Simulation summary

[MACE-MPA-0 (machine-learned potential)] Fe2PdNi9 (Cmmm, No. 65): lowest zone-centre optic mode frequency (negative when imaginary) = 101.8 cm⁻¹
[PBEsol] AlAsO4 (aluminum arsenate) (I-4, No. 82): lowest zone-centre optic mode frequency (negative when imaginary) = 135.2 cm⁻¹